Computed values

With ωB97M-V//r2SCAN+rVV10, we obtain for the reaction [C4H9O3P]H* + HfCl4 → [C4H9O3P]HfCl3* + HCl at a full inhibitor layer of butylphosphonic acid (bound by BuPO3H2 + OH* → PC4H10O3* + H2O; 3.4 per nm²), less one molecule per cell, on amorphous SiO2 surface with an OH density of 4.1 nm⁻² (1.45 nm² cell) (remark: not checked against measurements; from a constrained structure, not a true saddle; one patch of a glass that a learned potential made; the constraint may raise the top; the products lie above the transition state; the slab has a lower form) a transition-state energy (relative to the separated reactants) of -1.92 eV.